[Si(OH)₄] species in an aqueous medium, tetrahedral, singlet by B3LYP-D4/C-PCM with 12 explicit outer waters -> average Si–OH bond length 1.636 angstrom, mean number of H-bonds donated by the solute to the outer waters 4, mean count of accepted hydrogen bonds from outer-sphere water 4.3